Pb2Si3O8 (space group C2/m) was studied in MACE-MPA-0 (machine-learned potential), where its G_Hill equals 30.55 GPa, its Young's modulus E in the Hill approximation equals 79.42 GPa, its Poisson's ratio (Voigt–Reuss–Hill average) equals 0.300, its polycrystalline longitudinal elastic wave velocity v_l equals 4.228 km s⁻¹, its aggregate shear-wave velocity V_S equals 2.261 km s⁻¹ and its Debye temperature from elastic constants equals 316.6 K.

Within PET-OMat-S (machine-learned potential), Al4GaAs5 (space group No. 82) is found to have a G_Hill of 39.85 GPa, a Young's modulus E in the Hill approximation of 99.30 GPa, a Poisson's ratio (Voigt–Reuss–Hill average) of 0.246, an empirical-model Hv of 6.017 GPa, a polycrystalline longitudinal elastic wave velocity v_l of 5.518 km s⁻¹ and an aggregate shear-wave velocity V_S of 3.202 km s⁻¹.